{"compound": "ZnInGaO₄", "space_group": "R3m", "system": "Sb-for-Zn substitution, ordered approximant, q = +2 defect with 1 unpaired e⁻", "method": "HSE06 hybrid DFT", "remark": "its small supercell probably lowers the symmetry", "separation between the antimony atom and each of its 2 nearest oxygen atoms [Å]": 1.99, "Sb–O bond-stretching force constant (2 nearest O neighbours) [eV/Å²]": 14.4, "Sb–O distance (3rd nearest O atom) [Å]": 2.00, "Sb–O stretching force constant for the 3rd nearest O atom [eV/Å²]": 13.2, "interatomic distance r(Sb–O) to the 4th closest O atom [Å]": 2.02, "bond-stretching force constant k between Sb and its 4th closest O atom [eV/Å²]": 9.1}